Calculated properties

## O_i near the SiO2/Si0.75Ge0.25(001) interface, Si0.75Ge0.25 strained to Si, in Si0.75Ge0.25, 0.1 Å from interface 1, bonds to 2 Si in charge state 0, to 2 Si in charge state -2
HISS results
remark: one site in one model; one charge is only metastable; its rebonding leaves an atom further out short of a bond; the same calculation in HSE06 missed its lab check
(0/-1) charge transition level above the VBM of Si0.75Ge0.25: 3.88 eV
(0/-2) charge transition level above the VBM of Si0.75Ge0.25: 2.51 eV

## a Si vacancy near the interface of HfO2/SiO2 on Si0.75Ge0.25(001) strained to Si, 3.1 Å into the Si0.75Ge0.25 from interface 1, the upper (001) face of Si0.75Ge0.25 against SiO2
HISS results
remark: one site in one model; the same calculation in HSE06 missed its lab check
(+1/0) charge transition level above the VBM of Si0.75Ge0.25: 0.11 eV